When Sr2Al6O11 (No. 58) (temperature: 300) is calculated with Boltzmann equation in PET-MAD, on a structure that the potential relaxed and DFT didn't, the mean lattice thermal conductivity at 300 K by the Boltzmann equation in a learned potential is 3.00 W/(m K), the lattice thermal conductivity in its best direction at 300 K by the Boltzmann equation in a learned potential is 3.50 W/(m K), the lattice thermal conductivity in its worst direction at 300 K by the Boltzmann equation in a learned potential is 2.40 W/(m K), the ratio of the best direction's lattice thermal conductivity to the worst's at 300 K by the Boltzmann equation in a learned potential is 1.46, the mean lattice thermal conductivity with one isotope of each element at 300 K by the Boltzmann equation in a learned potential is 3.01 W/(m K) and the mean width of the phonons, as a share of their frequency, at 300 K by the Boltzmann equation in a learned potential is 1.85 %.